Computed values

ordered Hf0.5Zr0.5O2 in No. 7, defect pair of a magnesium-for-hafnium substitution and a tungsten-for-hafnium substitution, polar orthorhombic phase, Hf and Zr in alternate (001) planes, charge -2, spin 1, about C1 symmetry, nucleus: Mg with 6 O at 2.07 to 2.30 Å, part of the defect, 3.57 Å from the atom with the most spin by HSE06 (remark: the isotropic part lacks core polarization) -> A_iso(²⁵Mg) -0.81 MHz, ²⁵Mg axial hyperfine parameter b (A∥ = a + 2b) -0.13 MHz
ferroelectric Pca2_1 Hf0.5Zr0.5O2(001) film sandwiched between N-terminated VN(111) electrodes under short-circuit conditions, film thickness 8 cation planes, ordered cation arrangement, misfit strain taken up by rock-salt VN, sharp interfaces, no domain walls, P measured from cubic fluorite by PBEsol on r2SCAN+rVV10 geometries (remark: the same calculation in HSE06 missed its lab check; an electrode reconstructed; sensitive to spin) -> Φn (P pointing toward the interface) 2.95 eV, p-type Schottky barrier with polarisation pointing towards the interface 1.16 eV